First-principles data

With r2SCAN+rVV10, we obtain for zinc-blende HgSe (F-43m) a formation energy per atom of -0.23 eV atom⁻¹. Experimentally, HgSe (F-43m) has a formation enthalpy of -59 kJ/mol (cubic).
Calculations on AlCl3 (Cmcm) with r²SCAN yield a formation energy per atom of -1.62 eV atom⁻¹. In the lab, AlCl3 (C2/m) shows a formation enthalpy of -704.2 kJ/mol, or -1.825 eV/atom (298.15 K).
Calculations on 1T-CrTe2 (P-3m1) with vdW-DF-cx yield a formation energy per atom of -0.17 eV atom⁻¹.
With r²SCAN, we obtain for InSiTe3 (P-31m) a formation energy per atom of -0.31 eV atom⁻¹.